Computed values

compound  case  functional  remark  valence band maximum relative to that of the wurtzite film, aligned at the anions [eV]  energy of the lowest unoccupied state measured from the wurtzite film's, with the anions as the common reference [eV]
layered hexagonal (held flat) AlN with Zr on 6.25% of the cation sites and compensating vacancies on 2.08% of the cation sites  clamped to the wurtzite phase's (0001) plane at 0% biaxial strain, one quasi-random Al44Zr3N48 cell  HSE06 on r²SCAN+rVV10 geometries  not checked against measurements  0.26  0.14
AlN in the flat-layer P6_3/mmc-type hexagonal structure (planarity imposed), with Ca on 16.7% and Si on 16.7% of cation sites  epitaxially strained to the (0001) plane of the wurtzite phase at +2% biaxial strain, single Al32Ca8Si8N48 SQS  HSE06 on r²SCAN+rVV10 geometries  not checked against measurements  0.37  0.52
AlN in the flat-layer P6_3/mmc-type hexagonal structure (planarity imposed), with Zn on 8.33% and Hf on 8.33% of cation sites  epitaxially strained to the (0001) plane of the wurtzite phase at -3% biaxial strain, single Al40Zn4Hf4N48 SQS  HSE06 on r²SCAN+rVV10 geometries  not checked against measurements  1.02  0.75
layered hexagonal (held flat) ZnO with Cd on 8.33% of the cation sites  clamped to the wurtzite phase's (0001) plane at +1% biaxial strain, one quasi-random Zn44Cd4O48 cell  HSE06 on r²SCAN+rVV10 geometries  not checked against measurements  0.16  0.41
layered hexagonal (held flat) AlN with O on 6.25% of anion sites and compensating vacancies on 2.08% of cation sites  clamped to the wurtzite phase's (0001) plane at +1% biaxial strain, Al47N45O3 cell  HSE06 on r²SCAN+rVV10 geometries  not checked against measurements  0.44  0.90